r²SCAN predicts that PtSe₂ (space group Fd3̄m, no. 227) has a formation energy per atom of -0.46 eV per atom.

r²SCAN+rVV10 gives CaLiSb (space group Pnma, no. 62) a formation energy per atom of -1.11 eV per atom.

GGA-PBEsol predicts that CsAgO2 (space group Cmcm) has a formation energy per atom of -0.73 eV per atom.

HSE predicts that SnCd₂Se₄ (space group I4̄, no. 82) has a formation energy per atom of -0.60 eV per atom.

r²SCAN predicts that Zn₁₁Y₃ (space group Immm, no. 71) has a formation energy per atom of -0.38 eV per atom.

r²SCAN predicts that cubic perovskite ZnCsF₃ has a formation energy per atom of -2.75 eV per atom.

GGA-PBEsol gives Ca2YOF5 (space group Imm2) a formation energy per atom of -3.91 eV per atom.

HSE gives Mo₂AlCsO₈ (space group P3̄m1, no. 164) a formation energy per atom of -2.30 eV per atom.